When hcp nickel is calculated with DFT (r2SCAN) (remark: doubtful: it includes the strain energy of another functional's geometry), the energy relative to the fcc structure is 46.75 meV/atom.
When bcc aluminium is calculated with DFT-PBEsol (remark: doubtful), the energy relative to the fcc structure is 109.4 meV/atom.
When Ag (elemental silver) (space group I4/mmm, No. 139) is calculated with EAM (force field), the energy relative to the fcc structure is 36.31 meV/atom.
When hexagonal close-packed iridium is calculated with DFT (LDA) (remark: doubtful: it includes the strain energy of another functional's geometry), the energy relative to the fcc structure is 78.85 meV/atom.
We ran DFT-PBEsol on hexagonal close-packed platinum (remark: doubtful: it includes the strain energy of another functional's geometry) and found that its energy relative to the fcc structure is 63.19 meV/atom.
When hcp copper is calculated with MACE-MPA-0 (machine-learned potential), the energy relative to the fcc structure is 4.61 meV/atom.
When bcc palladium is calculated with EAM (force field), the energy relative to the fcc structure is 25.81 meV/atom.
When Au (space group Im-3m) is calculated with EAM (force field), the energy relative to the fcc structure is 60.77 meV/atom.